non-crystalline Sn–Ge–Sb–Se (13 at.% Sn, 18 at.% Ge, 6 at.% Sb and 63 at.% Se) by r2SCAN+rVV10 (remark: a learned potential made the glass) => density ρ 4.738 g/cm^3, modulus of elasticity in tension 19.6 GPa, average coordination number 2.67, average bond length 2.524 Å, formation energy per atom (E_form) -0.251 eV/atom
a-Co–Ta–P (74 at.% Co, 8 at.% Ta and 18 at.% P) by DFT-r2SCAN (remark: a learned potential made the glass) => density ρ 9.321 g/cm^3, average coordination number 12.2, average bond length 2.522 Å, formation energy per atom (E_form) -0.131 eV/atom
non-crystalline Zr0.36Hf0.26Al0.23Y0.15Ox by r2SCAN+rVV10 (remark: a learned potential made the glass) => density ρ 6.008 g/cm^3, modulus of elasticity in tension 132 GPa, average number of nearest neighbors per cation 5.92, average bond length 2.089 Å, formation energy per atom (E_form) -3.61 eV/atom
amorphous Al80Y20 oxide by r2SCAN+rVV10 (remark: a learned potential made the glass) => density ρ 3.600 g/cm^3, modulus of elasticity in tension 128 GPa, average number of nearest neighbors per cation 4.85, average bond length 1.942 Å, formation energy per atom (E_form) -3.35 eV/atom
non-crystalline In0.71W0.16Mg0.13Ox by r2SCAN with HSE06's shift (remark: a learned potential made the glass) => calculated Tauc gap 3.26 eV, index of refraction at 633 nm 2.065
a-Fe–Mo–P (69 at.% Fe, 7 at.% Mo and 24 at.% P) by DFT-r2SCAN (remark: a learned potential made the glass) => density ρ 7.242 g/cm^3, average coordination number 12.1, average bond length 2.572 Å, formation energy per atom (E_form) -0.129 eV/atom
a-Fe–Ta–Co–B (48 at.% Fe, 20 at.% Ta, 18 at.% Co and 14 at.% B) by DFT-r2SCAN (remark: a learned potential made the glass) => density ρ 10.43 g/cm^3, average coordination number 12.3, average bond length 2.576 Å, formation energy per atom (E_form) 0.0266 eV/atom
non-crystalline Al0.35K0.24B0.23Si0.18Ox by r2SCAN with HSE06's shift (remark: a learned potential made the glass) => calculated Tauc gap 6.17 eV, index of refraction at 633 nm 1.480
non-crystalline As–Sb–Te (22 at.% As, 44 at.% Sb and 34 at.% Te) by r2SCAN+rVV10 (remark: a learned potential made the glass) => density ρ 5.863 g/cm^3, modulus of elasticity in tension 26.6 GPa, average coordination number 2.85, average bond length 2.810 Å, formation energy per atom (E_form) 0.0637 eV/atom
amorphous C58H42 at 2.461 g/cm³ by r2SCAN+rVV10 (remark: a learned potential made the glass) => modulus of elasticity in tension 369 GPa, average coordination number 3.76, average bond length 1.498 Å, formation energy per atom (E_form) 0.248 eV/atom, hydrostatic pressure 31 GPa
amorphous Ta79La21 oxide by r2SCAN+rVV10 (remark: a learned potential made the glass) => density ρ 7.441 g/cm^3, modulus of elasticity in tension 86.7 GPa, average number of nearest neighbors per cation 6.07, average bond length 2.108 Å, formation energy per atom (E_form) -3.20 eV/atom
non-crystalline indium gallium zinc oxide (In0.44Ga0.4Zn0.16O1.42) by DFT-r2SCAN (remark: a learned potential made the glass) => static dielectric constant 14.2
non-crystalline Ta0.34Ge0.3Ti0.26Zr0.1Ox by r2SCAN+rVV10 (remark: a learned potential made the glass) => density ρ 5.291 g/cm^3, modulus of elasticity in tension 78.5 GPa, average number of nearest neighbors per cation 5.07, average bond length 1.909 Å, formation energy per atom (E_form) -2.76 eV/atom
amorphous Ga69Zr19In12 oxide by r2SCAN+rVV10 (remark: a learned potential made the glass) => density ρ 5.506 g/cm^3, modulus of elasticity in tension 117 GPa, average number of nearest neighbors per cation 5.05, average bond length 1.982 Å, formation energy per atom (E_form) -2.33 eV/atom
non-crystalline Zr-Hf-O-N (cation ratio Zr:Hf = 58:42, N/(N+O) = 0.27) by r2SCAN+rVV10 (remark: a learned potential made the glass) => density ρ 7.312 g/cm^3, modulus of elasticity in tension 153 GPa, average number of nearest neighbors per cation 6.17, average bond length 2.142 Å, formation energy per atom (E_form) -3.10 eV/atom
non-crystalline Hf0.54Sc0.46Ox by r2SCAN with HSE06's shift (remark: a learned potential made the glass) => calculated Tauc gap 5.46 eV, index of refraction at 633 nm 2.081
non-crystalline Ge–Sb–Te (32 at.% Ge, 10 at.% Sb and 58 at.% Te) by DFT-HSE06 (remark: a learned potential made the glass) => calculated bandgap without tail states 1.11 eV
amorphous Al68Lu32 oxide by DFT-r2SCAN (remark: a learned potential made the glass) => static dielectric constant 11.0
non-crystalline Al-Si-Y-O-N (cation ratio Al:Si:Y = 63:24:13, N/(N+O) = 0.41) by r2SCAN+rVV10 (remark: a learned potential made the glass) => density ρ 3.434 g/cm^3, modulus of elasticity in tension 172 GPa, average number of nearest neighbors per cation 4.56, average bond length 1.922 Å, formation energy per atom (E_form) -2.43 eV/atom
non-crystalline Ge–Sb–Te–Se (12 at.% Ge, 19 at.% Sb, 38 at.% Te and 31 at.% Se) by r2SCAN+rVV10 (remark: a learned potential made the glass) => density ρ 5.233 g/cm^3, modulus of elasticity in tension 17.8 GPa, average coordination number 2.53, average bond length 2.653 Å, formation energy per atom (E_form) -0.0705 eV/atom
amorphous In43Zn30Sn14Ga13 oxide by r2SCAN+rVV10 (remark: a learned potential made the glass) => density ρ 6.238 g/cm^3, modulus of elasticity in tension 107 GPa, average number of nearest neighbors per cation 5.05, average bond length 2.066 Å, formation energy per atom (E_form) -1.74 eV/atom
non-crystalline La-Lu-O-N (cation ratio La:Lu = 50:50, N/(N+O) = 0.13) by r2SCAN+rVV10 (remark: a learned potential made the glass) => density ρ 7.587 g/cm^3, modulus of elasticity in tension 86.0 GPa, average number of nearest neighbors per cation 5.77, average bond length 2.346 Å, formation energy per atom (E_form) -3.36 eV/atom
amorphous Si57N25H9O9 at 2.369 g/cm³ by r2SCAN+rVV10 (remark: a learned potential made the glass) => modulus of elasticity in tension 115 GPa, average bond length 1.984 Å, formation energy per atom (E_form) -0.685 eV/atom, hydrostatic pressure -1.4 GPa
non-crystalline Y0.36Zr0.35La0.29Ox by DFT-r2SCAN (remark: a learned potential made the glass) => static dielectric constant 22.0